Calculated properties

Crystal & Space group & System & Functional & Remark & Result \\
\hline
AlB5As6 & Amm2 & - & PBE+D3(BJ) & - & cell volume per atom 18.8 Å^3/atom \\
ordered HfSe$_{0.75}$S$_{1.25}$ & - & nanosheet, -2.4% biaxial strain in its plane & PBEsol & doubtful & E(ε) − E(0) 15.11 meV per atom \\